Calculated properties

compound & symmetry & case & theory & remark & result \\
\hline
the reaction CH2OH* → HCHO* + H* on Al-terminated RuAl(100) & - & - & RPBE//rev-vdW-DF2 & not checked against measurements & surface reaction energy ΔE, each adsorbate in its own cell -0.34 eV \\
the gas-phase dissociative ionization e⁻ + AlBr3(CO) → AlBr2(CO) + Br⁺ + 2 e⁻ & - & - & PBE0-D3(BJ)//ωB97X-D3(BJ) & not checked against measurements & E_th (thermochemical, 0 K) 15.86 eV \\
substitutional nitrogen impurity (N_O) in an amorphous oxide of Ga and Zn in the atomic ratio 1:1 & - & for E_F at the conduction band minimum and ½N2 and ½O2 reservoirs, at the oxygen site formerly bound to gallium at 1.92 and 1.96 Å and zinc at 2.00 and 2.21 Å & r²SCAN & a learned potential made the glass; not checked against measurements, and a related check on crystals missed; a single hole may be bound too weakly; one site in one model & energy required to form the defect in charge state 0 4.68 eV \\
OH-terminated α-cristobalite SiO2(101) bearing 4.9 single Si–OH groups per square nanometer & - & N atom (in C6H19GaN3; bonded to H, 2 C and Ga; donating an H bond to O) of reacted Ga(NMe2)3 (turned into C6H19GaN3 (with H from the slab, on O)), coverage 0.61 × 10¹⁴ cm⁻² & r2SCAN on r2SCAN+rVV10 geometries & other products may be lower & initial-state Bader charge of N (no core hole) -1.21 e; Bader charge of N with the core hole (hole charge included) -1.22 e; screening electrons gained by the adsorbate with the core hole (Bader count, which overstates charge transfer) 0.11 \\
H-passivated 4H-SiC(0001) with one H atom per top-layer Si & - & reaction Si-H* + SiMe3(NMe2) → Si-NMe2* + SiHMe3 (SiMe3(NMe2) = (dimethylamino)trimethylsilane), 0.98 nm² surface unit cell & ωB97M-V//r2SCAN+rVV10 & r2SCAN+rVV10 missed its lab check on barriers; on the hexagonally stacked one of this polytype's two terraces & transition-state energy relative to the adsorbed state 3.34 eV; transition-state level, with the zero of energy at the separated reactants 2.82 eV \\
TiN(111), with a full layer of O in the places of the next N, after adsorbing 19.4 Cl per nm² & - & surface unit cell of 0.93 nm² & r2SCAN+rVV10 & a rebuilt layer, which a real surface needn't reach; from a provisional projection & mean Cl-Ti ICOHP for added Cl bonded to 1 Ti -5.06 eV; ICOBI bond index of the Cl–Ti bonds, averaged over added Cl with Ti coordination number 1 1.09 \\
the reactant complex of the gas-phase protolysis MoF6 + HN(CH3)2 → Mo(N(CH3)2)F5 + HF & - & singlet & PW6B95-D3(BJ)//ωB97X-D3(BJ) & not checked against measurements & H − H(separated reactants) at 298 K -78.4 kJ/mol \\
α-Al2O3 & R-3c & Ge on Al's site next to interstitial H, charge -2, C3 symmetry, local vibrational mode: the 2nd highest of 2, a bend or wag of H across its bonds to Ge and Al, 2-fold degenerate & r²SCAN & - & kinetic energy distribution (KED) fraction for the H atom in the defect 0.93 \\
SnO2 (P42/mnm) with Cl on 2.08% of the O sites (1.1×10²¹ cm⁻³) & - & periodic array of neutral dopants, at the undoped r2SCAN lattice, site symmetry mm2, no spin-orbit coupling & TASK on r2SCAN geometries & not checked against measurements; another form is close in energy, and other methods may prefer it & E_F − E_C 1.204 eV \\
gaseous MnI(CO)2 & - & name: dicarbonyliodomanganese & ωB97M-V//ωB97X-D3(BJ) & - & weight of Mn-centered 3d orbitals in the vertical-ionization hole orbital 50 %; weight of C-centered 2p orbitals in the vertical-ionization hole orbital 27 %; weight of O-centered 2p orbitals in the vertical-ionization hole orbital 16 %; root-mean-square radius of the orbital emptied on vertical ionisation 1.8 Å \\
amorphous Si3N4 surface carrying 4.3 × 10¹⁴ NH2/cm² and 4.3 × 10¹⁴ NH/cm² & - & band of the antisymmetric N-H stretch of weakly hydrogen-bonded NH2 bonded to Si (mixed with the symmetric N-H stretch of hydrogen-bonded NH2 bonded to Si; one mode per cell), 1.2 nm² supercell & GGA-PBEsol & not checked against measurements; one small patch, and a learned potential made the glass; rough, from few k-points & infrared intensity per cell, sum of the two in-plane polarizations 57 km/mol \\
Si–O bond cleavage in SiF3-OAs(OH)2 (a cluster model of As-doped oxide) by HF2⁻ in aqueous solution & - & explicit solvation by 3 further H2O, 1 mol dm⁻³ etchant, associative mechanism as an alternative to the lowest route found & LC-ωPBE-D3(BJ)/SMD//B3LYP-D4 & this method missed its lab check & Gibbs energy of activation at 25 °C taken as the largest increase from the reactants or any preceding minimum 37.1 kJ/mol \\